First-principles data

crystal & case & method & remark & result \\
\hline
reaction Ta(N(CH₃)₂)5(NH₃)* = Ta(N(CH₃)₂)5* + NH₃* on the ε-TaN(10-11) surface terminated by N & - & RPBE//rev-vdW-DF2 & this method puts whole depositions too far uphill & reaction energy (each species adsorbed separately) -1.05 eV \\
Si₄O₅N₂ (amorphous) & reaction Si-O + H2 → Si-H + H-O of one molecule with one Si-O bond, for one representative 1.63 Å Si–O bond, attacked Si coordinated by 2 O and 2 N, leaving O by 2 Si, Si–O–Si angle 152° & r²SCAN on r²SCAN+rVV10 geometries & the same calculation in r2SCAN+rVV10 missed its lab check on reaction energies; a learned potential made the glass & reaction energy (from the free gas and the empty glass, negative if favourable) 2.22 eV \\
HCOOH* → CHOH* + O* on Ir(111) precovered with 3.9 CO/nm² & slab cell with a surface area of 1.03 nm² & rev-vdW-DF2 & not checked against measurements & reaction energy (each species adsorbed separately) 0.32 eV \\
the reaction cyclo[C(CH3)(SiCl2)CHCHCHCH]* → cyclo[C(CH3)(SiCl)CHCHCHCH]* + Cl* on Si-terminated ZrSi2(021) (axes c < a < b) & - & RPBE//rev-vdW-DF2 & not checked against measurements & reaction energy (each species adsorbed separately) -0.63 eV \\
amorphous Al₂O₃ with no adsorbates or capping groups & etch step *OH + *OH → *O + H2O(g) (H2O forming from OH and a neighbouring OH; once the site has reacted with 2 HF), at a site with one O that starts bonded to H at 0.97, Al at 1.86 and Al at 1.87 Å, whose 0.97 Å bond breaks, 1.11 nm² cell & HSE06-D3(BJ)//r²SCAN+rVV10 & not checked against measurements; one patch of a glass that a learned potential made; the initial surface may have a lower form & reaction energy (to the separated products) 1.67 eV; reaction energy (to the adsorbed products, before desorption) 1.22 eV \\
phosphorus-doped oxide (PSG) with 1 P per 8 Si (Si₃₂P₄O₇₄ cell) & reaction P-O + HBr → P-Br + H-O of one molecule with one P-O bond, minimum over the sampled bonds of this type & PBE0-D3(BJ) on r²SCAN+rVV10 geometries & the same calculation in r2SCAN+rVV10 missed its lab check on reaction energies; the glass is a bond-switching model & reaction energy (from the free gas and the empty glass, negative if favourable) -0.15 eV \\
F–H bond scission of HF* to F* + H* over Pt(111) & - & RPBE//rev-vdW-DF2 & not checked against measurements & reaction energy (each species adsorbed separately) 0.74 eV \\
bond-breaking step Si(CH₃)₃* → Si(CH₃)₂* + CH₃* on η2-CuAl(001) (b < c < a) terminated in Al/Cu & - & r²SCAN+rVV10//rev-vdW-DF2 & not checked against measurements & reaction energy (each species adsorbed separately) 0.06 eV \\
Ge(111) with a monolayer of H (one on each outermost Ge atom) & etch step (*Ge)SiI3 → *GeI + SiI2(g) (SiI2 leaving), A_cell = 1.25 nm² & rev-vdW-DF2//r²SCAN+rVV10 & not checked against measurements & reaction energy (to the adsorbed products, before desorption) 0.84 eV \\
bond scission in COH* yielding CO* + H* on Si-terminated HfSi(210) (axes chosen so that b < c < a) & - & optB88-vdW//rev-vdW-DF2 & not checked against measurements & reaction energy (each species adsorbed separately) -0.76 eV \\
unpassivated TiN(111) terminated by Ti & etch step CHF3(g) → CHF2 (on 3 Ti) + F (on 3 Ti) (CHF3 breaking its C-F bond), 0.93 nm² slab cell & r²SCAN+rVV10 & not checked against measurements; its electronic state is in doubt; r2SCAN+rVV10's magnetism here may be an artefact & reaction energy (from the separated reactants to the product) -3.70 eV \\
a-SiO₂ with 4.1 OH/nm² & reaction O-H* + O-Fe(iPr-amd)* → (O)2Fe* + HiPr-amd (later ligand exchange; following O-H* + Fe(iPr-amd)2 → O-Fe(iPr-amd)* + HiPr-amd; the grafted Fe is bonded to one O of the surface; iPr-amd = N,N'-diisopropylacetamidinato), in-plane supercell area 1.45 nm² & HSE06-D3(BJ)//r²SCAN+rVV10 & not checked against measurements; one patch of a glass that a learned potential made & reaction energy (to the separated products, at the best site found) 1.32 eV \\
clean Ti(0001) & reaction H2 → H* + H* (dissociative adsorption), in-plane supercell area 1.19 nm² & r²SCAN+rVV10 & not checked against measurements; r2SCAN+rVV10's magnetism here may be an artefact & reaction energy (from the separated reactants to the product) -2.22 eV; reaction energy (from the separated reactants to the product, at the best site found) -2.43 eV \\
reaction Rh(acac)(cod)* → Rh(cyclo[CH2CH2CHCHCH2CHCHCH])(acac)* + H* on Rh(100) & acac: acetylacetonate, cod: 1,5-cyclooctadiene & r²SCAN+rVV10//rev-vdW-DF2 & this method puts whole depositions too far uphill & reaction energy (each species adsorbed separately) -0.38 eV \\
the reaction CoCl2* + SiCl3* → CoCl* + SiCl4* on Co/Si-terminated CoSi2(110) & - & r²SCAN+rVV10//rev-vdW-DF2 & this method puts whole depositions too far uphill & reaction energy (each species adsorbed separately) 0.09 eV \\
HCOOH(ads) → COOH(ads) + H(ads) on Mo(321) at a F precoverage of 10.8 nm⁻² & slab cell with a surface area of 1.11 nm² & r²SCAN+rVV10//rev-vdW-DF2 & not checked against measurements; the layer rearranges into a higher form than its reference, and a lower one may exist & reaction energy (each species adsorbed separately) -0.09 eV \\
bond cleavage in Mo(NH₃)I₂* yielding Mo(NH₂)I₂* and H* on the Mo/N-terminated (001) facet of β-phase Mo₂N & - & rev-vdW-DF2 & this method puts whole depositions too far uphill; the program warned about an electronic state & reaction energy (each species adsorbed separately) -0.74 eV \\
Hf(NH₃)Cl* → HfCl* + NH₃* on Hf/N-terminated HfN(100) & - & r²SCAN+rVV10//rev-vdW-DF2 & this method puts whole depositions too far uphill & reaction energy (each species adsorbed separately) 0.09 eV \\
reaction RhCl(CO)* → RhCl* + CO* on Si-terminated MnP-type RhSi(011) (axes b < a < c) precovered with 3.8 Cl per nm² & slab cell with a surface area of 1.58 nm² & r²SCAN+rVV10//rev-vdW-DF2 & this method puts whole depositions too far uphill & reaction energy (each species adsorbed separately) 0.30 eV \\
reaction SiH₃Cl* → SiH₂Cl* + H* on Ni/Si-terminated NiSi(111) precovered with 1.9 (EtCp) per nm² & slab cell with a surface area of 1.54 nm² & optB88-vdW//rev-vdW-DF2 & not checked against measurements; an adsorbed state may be short-lived & reaction energy (each species adsorbed separately) -1.26 eV \\
a-SiBCN containing 8 at.% H (Si₂₈B₂₄N₅₄C₈H₁₀ cell) & reaction Si-N + HBr → Si-Br + H-N of one molecule with one Si-N bond, single bond of length 1.78 Å chosen for a low saddle-point energy, nearest neighbours 3 N and 1 C for the attacked Si and 3 Si for the leaving N, angles to the bond at the latter 107° and 119° & r²SCAN+rVV10 & this method missed its lab check on reaction energies; the glass is a bond-switching model; other bonds change too; this glass's gap and easiest reactions may be those of defects; the molecule splits at another bond first; the attacked bond doesn't fully break & reaction energy (from the free gas and the empty glass, negative if favourable) -0.64 eV \\
MoSi₂(110) surface step SiCl₃CH₃(a) → SiCl₂CH₃(a) + Cl(a) (tetragonal phase, Mo/Si-terminated) & - & r²SCAN+rVV10//rev-vdW-DF2 & not checked against measurements & reaction energy (each species adsorbed separately) -0.31 eV \\
otherwise clean InN(10-10) & reaction CH3* + H* → CH4(g) (recombinative desorption) at two top atoms that face each other across a trough (In-CH3 and N-H), 1.61 nm² cell & RPBE//r²SCAN+rVV10 & not checked against measurements & reaction energy (to the separated products) 0.74 eV; reaction energy (to the adsorbed products, before desorption) 0.83 eV; desorption energy of the gaseous product -0.09 eV \\
otherwise H-covered Si(001)-2×1 with rebonded SB steps & reaction Cl* + H* → HCl(g) (recombinative desorption) at the two atoms of the upper terrace's last dimer (Ge-Cl and Ge-H), 4.73 nm² cell & rev-vdW-DF2//r²SCAN+rVV10 & not checked against measurements & reaction energy (to the separated products) 1.85 eV \\
cyclo[CH(SiH₂)CHCHCHCH]* → Cp(ads) + SiH₂* on the Si-terminated (110) surface of Mo₅Si₃ & - & RPBE//rev-vdW-DF2 & not checked against measurements & reaction energy (each species adsorbed separately) 0.53 eV \\
reaction Al(N(CH3)2)(iPr-amd)* → Al(iPr-amd)* + N(CH3)2* on Al-terminated NiAl(100) & iPr-amd: N,N'-diisopropylacetamidinate & optB88-vdW//rev-vdW-DF2 & this method puts whole depositions too far uphill & reaction energy (each species adsorbed separately) -0.24 eV \\
amorphous carbon-doped silicon oxide (SiCOH) with a methyl/Si molar ratio of one third (represented by Si₃₀C₁₀O₅₅H₃₀) & reaction Si-O + CH3OH → Si-OCH3 + H-O of one molecule with one Si-O bond, single reaction site picked for a low TS: breaking bond 1.63 Å, first shell of attacked Si 4 O, first shell of leaving O 2 Si, angle at leaving atom 126° & rev-vdW-DF2 on r²SCAN+rVV10 geometries & the same calculation in r2SCAN+rVV10 missed its lab check on reaction energies; the glass is a bond-switching model & reaction energy (from the free gas and the empty glass, negative if favourable) -0.24 eV \\
reaction HI* → H* + I* on Ru(0001) precovered with 1.9 chd per nm² & 1.59 nm² cell, chd: 1,3-cyclohexadiene & r²SCAN+rVV10//rev-vdW-DF2 & not checked against measurements & reaction energy (each species adsorbed separately) -2.41 eV \\
bare diamond(100) surface in its (2×1) symmetric-dimer reconstruction & etch step NF3(g) → F (on 1 C) + NF2 (near the surface, with no covalent bond to it) (NF3 breaking its N-F bond), A_cell = 1.01 nm² & rev-vdW-DF2//r²SCAN+rVV10 & not checked against measurements; a structure isn't fully relaxed; its electronic state is in doubt; r2SCAN+rVV10's magnetism here may be an artefact & reaction energy (from the separated reactants to the product) -1.63 eV \\
bare Si(100)-p(2×2) with buckled dimers & reaction H2O → OH* + H* (dissociative adsorption), A_cell = 1.18 nm² & rev-vdW-DF2//r²SCAN+rVV10 & not checked against measurements; the path was followed in a higher electronic state & reaction energy (from the separated reactants to the product) -2.14 eV \\
GeO₂ (amorphous) & reaction Ge-O + HCl → Ge-Cl + H-O of one molecule with one Ge-O bond, one typical bond, r = 1.74 Å, θ(Ge–O–Ge) = 127°, nearest neighbors of attacked Ge: 4 O, of leaving O: 2 Ge & r²SCAN on r²SCAN+rVV10 geometries & the same calculation in r2SCAN+rVV10 missed its lab check on reaction energies; a learned potential made the glass; the attacked bond doesn't fully break & reaction energy (from the free gas and the empty glass, negative if favourable) 0.51 eV \\
a-Ta₂O₅ with 4.7 OH/nm² & reaction O-H* + O-Ti(OiPr)3* → (O)2Ti(OiPr)2* + iPrOH (later ligand exchange; following O-H* + Ti(OiPr)4 → O-Ti(OiPr)3* + iPrOH; the grafted Ti is bonded to two O and one OH of the surface), in-plane supercell area 1.27 nm² & rev-vdW-DF2//r²SCAN+rVV10 & not checked against measurements; one patch of a glass that a learned potential made; the initial surface has a lower form & reaction energy (to the separated products) 1.58 eV; reaction energy (to the separated products, at the best site found) 0.73 eV; reaction energy (to the adsorbed products, before desorption) -0.09 eV \\